Calculated properties

AlGaZn3Se6 (space group R3), Mg at the Al position (Mg_Al) by r²SCAN with HSE06 band edges (remark: further charges may be stable) -> transition level above valence band (0/-1) 0.45 eV, transition level below conduction band (0/-1) 2.13 eV
Al2GeO4F2 (space group Pnma), S at the F position (S_F) by r²SCAN with HSE06 band edges (remark: further charges may be stable) -> transition level above valence band (0/-1) 3.92 eV, transition level below conduction band (0/-1) 2.55 eV
chalcopyrite CuGaSe2 (space group I-42d), Se on Ga's site by DFT-HSE06 -> transition level above valence band (+1/0) 0.39 eV, transition level below conduction band (+1/0) 1.03 eV, transition level above valence band (0/-1) 0.68 eV, transition level below conduction band (0/-1) 0.74 eV
CsTeSe3 (space group P21/c), interstitial H by DFT-HSE06 -> transition level above valence band (+1/-1) 0.45 eV, transition level below conduction band (+1/-1) 0.86 eV